First-principles data

- La$_2$NiPt [Amm2]: r2SCAN real part of the dielectric constant at a wavelength of 633 nm -2.7, imaginary permittivity ε″ at 633 nm 19
- Pd$_2$Ag$_5$Ga [Pbam]: r2SCAN real part of the dielectric constant at a wavelength of 633 nm -13, imaginary permittivity ε″ at 633 nm 8.7
- CuCo$_2$Se$_4$ [C2/m]: r2SCAN real part of the dielectric constant at a wavelength of 633 nm 3.2, imaginary permittivity ε″ at 633 nm 24
- Ti3MnPd2Al3 [P-62m]: r2SCAN real part of the dielectric constant at a wavelength of 633 nm 5.4, imaginary permittivity ε″ at 633 nm 28
- Ca$_2$Au$_3$Ga$_2$ [Cmcm]: r2SCAN real part of the dielectric constant at a wavelength of 633 nm -8.3, imaginary permittivity ε″ at 633 nm 13
- BaIrPd2Ga4 [R-3m]: r2SCAN real part of the dielectric constant at a wavelength of 633 nm -1.6, imaginary permittivity ε″ at 633 nm 14
- MoPd$_2$Ag [P4/mmm]: r2SCAN real part of the dielectric constant at a wavelength of 633 nm -1.4, imaginary permittivity ε″ at 633 nm 25
- Ti$_3$Se$_3$S [P6$_3$/m]: r2SCAN real part of the dielectric constant at a wavelength of 633 nm 2.6, imaginary permittivity ε″ at 633 nm 7.9